Computed values

Task: estimate the LDA result for a neutral Se_S center (next to 3 Zr) in ZrPtS₂Se₂ (space group P3m1, no. 156) (24 atoms per supercell, pure elements as reference) (remark: doubtful: it includes the strain energy of another functional's geometry).
Answer: formation enthalpy 0.56 eV

In experiments on bulk ZnS (sphalerite, F-43m), the band gap is 3.6 eV (at Γ).
Q: What does HSE06 give for zinc-blende ZnS(110) surface (11.4 Å thick film)?
A: The theoretical E_g is 3.64 eV.

When Bi (phase not stated) is measured, the mean surface energy is 0.55 J/m² (523 K, approximate value).
Task: estimate the MACE-MPA-0 (machine-learned potential) result for the (11-20) surface of rhombohedral Bi (space group R-3m) (6.9 Å film).
Answer: surface energy σ 0.37 J/m^2

Measurements on bulk Sb2Se3 (Pnma) find a band gap of 1.2 eV (300 K).
Q: What does r²SCAN+D3(BJ) give for a 2D sheet of Sb₂Se₃ (space group Pnma, no. 62) (thickness of 2 layers)?
A: The theoretical E_g is 0.94 eV.